First-principles data

- Na3GaF6 (P21/c): r²SCAN magnetic moment per atom 0.00 μ_B/atom
- ThIr3B2 (P6/mmm): r2SCAN+rVV10 magnetic moment per atom 0.03 μ_B/atom
- Eu<sub>2</sub>BN<sub>2</sub>Cl (R-3m): r²SCAN (remark: the magnetic order is undecided) magnetic moment per atom 2.33 μ_B/atom
- Sr<sub>2</sub>SnF<sub>6</sub> (P-1): r2SCAN+rVV10 magnetic moment per atom 0.00 μ_B/atom